Calculated properties

With r2SCAN+rVV10, we obtain for the reaction O-Mn(C5H5)* + H2O + H2O → O-Mn(OH)* + CpH + H2O (co-reactant's ligand exchange; following O-H* + MnCp2 → O-Mn(C5H5)* + CpH; the grafted Mn is bonded to one O and one OH of the surface) on α-cristobalite SiO2(101) with single silanols (one OH per surface Si) at 4.9 per nm² (1.63 nm² supercell) (remark: the reference surface isn't in its lowest form; the reference surface relaxed to a lower form) a length of the longest of 5 scissile Mn–C bonds in the TS geometry of 3.30 Å and a lower bound on ν‡ (imaginary mode, absolute value) of 1087 cm-1.